DFT results

formula, system, theory, remark, result
SiHI2 adsorbed on Si-terminated hexagonal MoSi2(10-11), -, rev-vdW-DF2, "the surface itself rearranges; an adsorbate has partly split; some starts fell apart, so it may be short-lived", "sum of net atomic Bader charges over the adsorbate -0.38 e; ΔWF on adsorption, 1.07 nm² per adsorbate -0.23 eV; upper end of the adsorbate's harmonic vibrational spectrum 2020 cm^-1"
hydroxylated m-ZrO2(-111) surface (4.5 bridging OH/nm²), "reaction O-H* + SiMe3(NMe2) → O-SiMe3* + HNMe2 (SiMe3(NMe2) = (dimethylamino)trimethylsilane), 1.33 nm² cell, gas at 10 Pa", transition-state theory on rev-vdW-DF2//r2SCAN+rVV10, this method missed its lab check on sticking probabilities, log10 of the backward rate constant (s⁻¹) at 250 °C -0.8; log10 of the reaction probability per impingement at T = 250 °C -7.0
t-phase HfO2 (P42/nmc) with 6.25% Lu (cation-site basis) and 1.56% compensating O vacancies (O-site basis), "stress-free, one quasi-random Hf30Lu2O63 cell", HSE06, the same calculation in r2SCAN+rVV10 missed its lab check; functionals disagree widely, "mean strain-clamped static permittivity, electronic plus ionic 110.0; ε_min^S (static, smallest principal value) 20.0; intermediate principal static dielectric constant (strain-clamped) 81.8; highest principal static k value at fixed strain 228.2"
aqueous [Zn(C2H6O7P2)(H2O)4], "octahedral, singlet, ligand bound by 2 phosphoryl O, protonated at alcohol O and phosphoryl O ×2; ligand, in any protonation state: 1-hydroxyethane-1,1-diphosphonate", ωB97M-V/SMD//B3LYP-D4 with no outer waters, -, "E_HOMO -9.692 eV; LUMO energy level (E_LUMO, potentially a diffuse state) 0.421 eV; implicit solvation energy -271.8 kJ mol⁻¹; molecular dipole moment 20.08 D"